ordered In0.25Al0.75Sb (space group P-43m), (1 0 0) facet, outermost layer half a layer of InAl, subsurface 2 Sb, from the bulk band edges
functional: r²SCAN+rVV10
ionization energy: 5.00 eV